Calculated properties

- ordered In₀.₈₇₅Ga₀.₁₂₅As₀.₇₅Sb₀.₂₅ (#6), ε_biax = +0.8% in the (100) plane: GGA-PBEsol longest As–neighbour distance in the first coordination sphere 2.684 Å, strain along the (100) plane normal -0.595 %
- ZrS3 (P21/m): LDA calculated minimum direct band gap 1.076 eV [experimental value: smallest direct gap = 2.57 eV (ZrSe3 type, single crystal, E perpendicular to b, optical absorption)]
- HfTi3O8 (Cmmm), +2% uniaxial strain along [100]: HSE06 calculated minimum direct band gap 3.581 eV
- Pb2BiTaO6 (R-3): GGA-PBE (remark: doubtful) harmonic mean of the directional hole effective masses 0.505 m₀
- ordered Sc₀.₅In₀.₅N (#33): LDA m_e* 0.50 m₀
- ordered NaGe₀.₅Sn₀.₅O₂ (#187): GGA-PBE ρ_calc 4.162 g/cm3, mean nearest-neighbour distance 2.129 Å, a 3.832 Å, unit cell dimension c 9.455 Å, mean Ge-site bond distance (CN = 3) 2.212 Å
- In5P4Sb (R3m): PET-OMat-S (machine-learned potential) volume 28 A^3/atom
- anti-NiAs-type NbN: vdW-DF2 DOS near E_F (about ±0.2 eV) 0.214 states/eV per atom, mean Fermi speed 3.797 10⁵ m/s, Voigt–Reuss–Hill shear modulus 164.6 GPa, isotropic Young's modulus in the Voigt–Reuss–Hill (VRH) scheme 408.1 GPa, C11 486.1 GPa, C12 176.1 GPa [experimental value: NbN (hexagonal): Young's modulus = 480 GPa; NbN (phase not stated): shear modulus = 156 GPa (isotropic average)]